Calculated properties

compound; system; method; remark; shift of the valence band edge on doping (aligned at the host's cores) [eV]; spectral weight kept by the valence band edge [%]; share of the valence band edge on Sb [%]; shift of the conduction band edge on doping (aligned at the host's cores) [eV]; spectral weight kept by the conduction band edge [%]; share of the conduction band edge on Sb [%]
Sb-doped AlN (P63mc, 2.78% of N sites substituted, 1.3×10²¹ cm⁻³); neutral dopants arranged periodically, fixed undoped r2SCAN cell, without spin-orbit interaction; HSE06 on r2SCAN geometries; not checked against measurements; -0.170; 85; 1.6; -0.096; 84; 0.9